| formula | symmetry | case | functional | remark | result |
|---|---|---|---|---|---|
| In2AlAs3(11-20) | P3m1, trigonal | 4.3 Å film | HSEsol | - | theoretical smallest direct gap 2.424 eV |
| H2MnO2 | C2/m, monoclinic | neutral V_{O} center, 30-atom cell | rev-vdW-DF2 | - | total spin magnetic moment of the cell 0.000 μB; highest spin magnetic moment among all atomic sites 4.471 μB |
| GaAl5N6 | P31m, trigonal | - | TPSS | - | theoretical largest energy gap near the Fermi level 3.626 eV; theoretical gap between the highest occupied and lowest unoccupied levels 3.626 eV |
| CoNi2Cu2(110) | I4/mmm, tetragonal | 5.2 Å film | PBEsol | - | average nearest-neighbour interatomic distance 2.410 Å; geometric slab thickness excluding atomic radii 3.491 Å; minimum distance between any two atoms 2.349 Å |
| zinc blende Si0.5Ge0.5(110) | F-43m, cubic | 7.9 Å film, hydrogen-capped | HSE06 | - | ionisation energy 5.0 eV |
| ordered Mg0.6Zn0.4O | C2/m, monoclinic | - | rigid-ion Morse (force field) | - | bulk modulus B_0 176 GPa |
| Ga4Al2N5P | P3m1, trigonal | - | PBE | - | density of states within about 0.4 eV of the Fermi energy 0.053 states/eV per atom |
| HfZrTiN3 | P3m1, trigonal | neutral V_{Zr} center, 24-atom cell | PBEsol | - | density of states within about 0.4 eV of the Fermi energy 0.312 states/eV per atom |
| LiAg(10-10) | P6_3/mmc, hexagonal | 5.1 Å film | PBEsol | doubtful: it includes the strain energy of another functional's geometry | specific surface energy 0.8 J m⁻² |
| Rb4Pd3Ni3S8 | C2, monoclinic | Al_{Ni} center (site 3 of 3), 1 in 6 | r2SCAN | - | energy of substitution -0.3 eV |
| AgAl | Pmmn, orthorhombic | neutral V_{Al} center, under -1.2% of biaxial strain in the (010) plane, 32-atom cell | PBE | - | average outward breathing displacement of the defect's nearest neighbours -0.042 Å; maximum host-atom displacement 0.079 Å |
| ordered Ge0.5Si0.5C | P3m1, trigonal | neutral Si_{Ge} center (site 1 of 2), under -1% of biaxial strain in the (0001) plane, 32-atom cell, from the pure elements | r2SCAN | doubtful: it includes the strain energy of another functional's geometry | E_form -1.6 eV |